## bare Pt(111) versus amorphous SiO2 with 4.1 OH per nm², initial uptake of tricarbonyl(trimethylenemethane)ruthenium after the inhibitor acetylacetone (enol) (100 Pa; a full layer wherever it stays), precursor at 10 Pa
transition-state theory on r2SCAN+rVV10 (no better than guessing on published processes) results
remark: this method missed its lab check on sticking probabilities; first steps on ideal surfaces, not a film's selectivity; one patch of a glass that a learned potential made; the reference surface relaxed to a lower form; the slab has a lower form; this approach missed its lab check on selectivity; uptake on Pt(111) may be too high
log10 of the relative uptake rate on Pt(111) versus SiO2 at 150 °C: -12.6